{"formula": "benitoite-type BaO9Si4", "xc": "r²SCAN", "mean electronic relative permittivity": 2.754, "long-wavelength refractive index (mean over directions)": 1.659, "birefringence (extraordinary less ordinary index)": -0.025}